Computed values

Q: What does ωB97M-V//ωB97X-D3(BJ) give for gaseous Pd(O2CH) (name: (formato)palladium) (remark: not checked against measurements; lacks the spin-orbit correction)?
A: The EA_vert is 0.96 eV.

Q: What does CCSD(T)//ωB97X-D3(BJ) give for the gas-phase dissociative electron attachment e⁻ + GeH(OH) → Ge(OH)⁻ + H (remark: not checked against measurements)?
A: The thermodynamic energy threshold E_thr at 0 K is 2.28 eV.